lanthanum ruthenium germanide LaRuGe3 (#107), V_Ge⁰ (5-fold site), 25-atom simulation cell / r2SCAN meta-GGA / average outward relaxation of the first-neighbor shell around the defect: 0.013 Å / largest displacement of a host atom: 0.073 Å
CaLa2CoO6 (R-3), neutral La vacancy, 30-atom cell / r2SCAN meta-GGA / average outward relaxation of the first-neighbor shell around the defect: 0.189 Å / largest displacement of a host atom: 0.256 Å
indium gallium arsenide In3Ga4As7 (#146), V_As⁰ (site 1 of 3), 28-atom simulation cell / r2SCAN meta-GGA / average outward relaxation of the first-neighbor shell around the defect: -0.202 Å / largest displacement of a host atom: 0.776 Å
Ti3HfCN3 (#221), N_C⁰, 32-atom simulation cell / r2SCAN meta-GGA / average outward relaxation of the first-neighbor shell around the defect: 0.037 Å / largest displacement of a host atom: 0.037 Å
HfZr3Sb2P2 (P3m1), neutral Zr vacancy (site 1 of 3), 32-atom cell / r2SCAN meta-GGA / average outward relaxation of the first-neighbor shell around the defect: -0.034 Å / largest displacement of a host atom: 0.067 Å
potassium niobium tin oxide K2NbSnO6 (#225), V_Sn⁰, 40-atom simulation cell / r2SCAN meta-GGA / average outward relaxation of the first-neighbor shell around the defect: -0.375 Å / largest displacement of a host atom: 0.862 Å
intermetallic Co3Sn4 (#166), V_Sn⁰ (6-fold site), 28-atom simulation cell / r2SCAN meta-GGA / average outward relaxation of the first-neighbor shell around the defect: -0.022 Å / largest displacement of a host atom: 0.083 Å
Zn6SSe5 (#25), V_Se⁰ (site 1 of 3), 24-atom simulation cell / HSE06 hybrid DFT / average outward relaxation of the first-neighbor shell around the defect: -0.196 Å / largest displacement of a host atom: 0.745 Å
MgCd2ZnO4 (P3m1), neutral Cd-on-Mg antisite (site 2 of 2), 48-atom cell / r2SCAN meta-GGA / average outward relaxation of the first-neighbor shell around the defect: 0.188 Å / largest displacement of a host atom: 0.225 Å
intermetallic Mn2PdAu3 (#65), Au_Pd⁰, 36-atom simulation cell / r2SCAN meta-GGA / average outward relaxation of the first-neighbor shell around the defect: 0.027 Å / largest displacement of a host atom: 0.031 Å
cobalt palladium nickel telluride Co2PdNiTe6 (#146), Pd_Co⁰ (next to 1 Pd and 6 Te), 30-atom simulation cell / DFT (PBEsol) / average outward relaxation of the first-neighbor shell around the defect: 0.115 Å / largest displacement of a host atom: 0.174 Å
zirconium aluminum tin antimonide Zr10AlSnSb4 (#5), V_Zr⁰ (6-fold site), 32-atom simulation cell / r2SCAN meta-GGA / average outward relaxation of the first-neighbor shell around the defect: -0.124 Å / largest displacement of a host atom: 0.146 Å
NbMo3 (P4/mmm), neutral Nb vacancy, 32-atom cell / r2SCAN meta-GGA / average outward relaxation of the first-neighbor shell around the defect: -0.041 Å / largest displacement of a host atom: 0.042 Å
intermetallic ScRu2Ga2 (#127), V_Sc⁰, 30-atom simulation cell / r2SCAN meta-GGA (remark: doubtful: the cell's symmetry or starting geometry may have kept it from a lower structure) / average outward relaxation of the first-neighbor shell around the defect: -0.130 Å / largest displacement of a host atom: 1.279 Å
barium scandium niobium oxide Ba3ScNb2O9 (#164), V_O⁰ (next to 1 Nb and 1 Sc), 30-atom simulation cell / DFT (PBEsol) / average outward relaxation of the first-neighbor shell around the defect: 0.078 Å / largest displacement of a host atom: 0.091 Å
CeRuSiH (P4/nmm), neutral Ce vacancy, 32-atom cell / DFT (PBEsol) / average outward relaxation of the first-neighbor shell around the defect: 0.224 Å / largest displacement of a host atom: 0.227 Å
Sr3Pd4Sb4 (Pmmm), neutral Sr-on-Sb antisite (3-fold site), 33-atom cell / r2SCAN meta-GGA / average outward relaxation of the first-neighbor shell around the defect: 0.196 Å / largest displacement of a host atom: 0.582 Å
MgZn5S2Se4 (#8), V_Zn⁰ (site 3 of 5), 24-atom simulation cell / r2SCAN meta-GGA / average outward relaxation of the first-neighbor shell around the defect: 0.041 Å / largest displacement of a host atom: 0.139 Å
TiNbCAs (#164), C_Ti⁰, 32-atom simulation cell / r2SCAN meta-GGA / average outward relaxation of the first-neighbor shell around the defect: -0.350 Å / largest displacement of a host atom: 0.351 Å
Mo4S4Se3Te (Cm), neutral Se vacancy (site 1 of 3), 24-atom cell / r²SCAN+D3(BJ) / average outward relaxation of the first-neighbor shell around the defect: -0.033 Å / largest displacement of a host atom: 0.074 Å
calcium magnesium aluminum nitride CaMg2Al2N4 (#8), Ca_Mg⁰ (4-fold site), 27-atom simulation cell / r2SCAN meta-GGA / average outward relaxation of the first-neighbor shell around the defect: 0.122 Å / largest displacement of a host atom: 0.179 Å
intermetallic HfRhPtZn (#119), V_Pt⁰, 32-atom simulation cell / r2SCAN meta-GGA / average outward relaxation of the first-neighbor shell around the defect: -0.030 Å / largest displacement of a host atom: 0.093 Å
La4GePTe2 (P2/m), neutral Te-on-P antisite, 32-atom cell / r2SCAN meta-GGA / average outward relaxation of the first-neighbor shell around the defect: 0.168 Å / largest displacement of a host atom: 0.181 Å
potassium sodium tin chloride KNaSn2Cl6 (#146), V_Cl⁰ (site 2 of 2), 40-atom simulation cell / DFT (PBEsol) / average outward relaxation of the first-neighbor shell around the defect: 0.000 Å / largest displacement of a host atom: 0.578 Å
magnesium zinc oxide MgZnO2 (#26), V_O⁰ (site 2 of 2), 32-atom simulation cell / r2SCAN meta-GGA / average outward relaxation of the first-neighbor shell around the defect: -0.090 Å / largest displacement of a host atom: 0.267 Å
scandium tantalum carbide ScTaC2 (#59), V_Ta⁰, 32-atom simulation cell / r2SCAN meta-GGA / average outward relaxation of the first-neighbor shell around the defect: 0.115 Å / largest displacement of a host atom: 0.155 Å
Cs5Nb2S4Br9 (#71), V_Nb⁰, 40-atom simulation cell / HSE06 hybrid DFT / average outward relaxation of the first-neighbor shell around the defect: 0.218 Å / largest displacement of a host atom: 0.976 Å
SnSiGe2 (#38), Ge_Sn⁰ (next to 4 Ge), 32-atom simulation cell / r2SCAN meta-GGA / average outward relaxation of the first-neighbor shell around the defect: -0.122 Å / largest displacement of a host atom: 0.133 Å
ZrTi3NbN5 (R3m), neutral N vacancy (site 2 of 5), 40-atom cell / r2SCAN meta-GGA / average outward relaxation of the first-neighbor shell around the defect: 0.045 Å / largest displacement of a host atom: 0.111 Å
intermetallic VFeRh14 (#123), Vac_Rh⁰ (site 1 of 5), 32-atom simulation cell / r2SCAN meta-GGA / average outward relaxation of the first-neighbor shell around the defect: -0.024 Å / largest displacement of a host atom: 0.027 Å
tungsten manganese silicide WMn2Si (#123), Mn_Si⁰, 32-atom simulation cell / r2SCAN meta-GGA / average outward relaxation of the first-neighbor shell around the defect: 0.007 Å / largest displacement of a host atom: 0.026 Å
InAl5P2As4 (#1), Al_As⁰ (site 1 of 4), 24-atom simulation cell / r2SCAN meta-GGA / average outward relaxation of the first-neighbor shell around the defect: 0.098 Å / largest displacement of a host atom: 0.140 Å